DFT-r2SCAN run on La8As2Sb2SeS3 in C2/m, monoclinic finished: mean As-site bond distance (CN = 6) = 3.066 Å
DFT-r2SCAN run on In5Ga3As8 in C2/m, monoclinic finished: mean As-site bond distance (CN = 6) = 2.779 Å